With HSE06, we obtain for MoWV$_{2}$Te$_{8}$ in Pmm2 (remark: doubtful: the k-mesh, or the interpolation on it, may be too coarse) a largest on-site spin moment of 1.771 μ_B.
With HSE12s, we obtain for the (010) VK$_{2}$Cl$_{3}$F surface in Immm (12.2 Å thick film) (remark: not the ground state) a largest on-site spin moment of 2.452 μ_B.
Calculations on Mo$_{2}$KO$_{2}$Cl$_{7}$ in C2/c with PBEsol yield a largest on-site spin moment of 0.428 μ_B.
With HISS, we obtain for the (100) SnMnTl$_{2}$Te$_{4}$ surface in I-42m (4.2 Å thick film) (remark: not the ground state) a largest on-site spin moment of 4.698 μ_B.